Computed values

Q: What does HISS + transition-state theory with a kT/h prefactor give for an N dangling bond (backed by two Si) near the interface of nitrided SiO2 on Si(001) (1.9 Å into the amorphous SiO2 from interface 2, total charge 0, reaction: N-H → bare N + H in a nearby bond) (remark: one path at one site in one model; not checked against measurements)?
A: The log10 of the zero-point-corrected forward rate per second (at 125 °C) is -37.4, the log10 of the zero-point-corrected forward rate per second (at 400 °C) is -16.6, the log10 of the zero-point-corrected reverse rate per second (at 125 °C) is 0.5 and the log10 of the zero-point-corrected reverse rate per second (at 400 °C) is 5.8.

Task: estimate the r²SCAN+rVV10 + transition-state theory with a kT/h prefactor result for a near-interface Si dangling bond with three C neighbours in SiO₂ on the polar 4H-SiC surfaces (0.8 Å into the 4H-SiC from interface 1, the Si face, (0001), of 4H-SiC against SiO2, total charge 0, reaction: Si-H + HCl → Si-Cl + H2) (remark: one path at one site in one model; not checked against measurements).
Answer: log10 of the zero-point-corrected forward rate per second (at 125 °C) -4.0, log10 of the zero-point-corrected forward rate per second (at 400 °C) 3.2, log10 of the zero-point-corrected reverse rate per second (at 125 °C) -3.1 and log10 of the zero-point-corrected reverse rate per second (at 400 °C) 3.7

Task: estimate the HISS + transition-state theory with a kT/h prefactor result for V_O defect in the interface region of a-SiO₂ on a-InGaZnO₄, interface model 2 (1.3 Å into the amorphous InGaZnO4 from interface 2, total charge +2, reaction: H in the O vacancy + H on a nearby anion → the vacancy + H2) (remark: one path at one site in one model; the reactants have a lower arrangement; not checked against measurements).
Answer: log10 of the zero-point-corrected forward rate per second (at 125 °C) 8.7 and log10 of the zero-point-corrected forward rate per second (at 400 °C) 10.7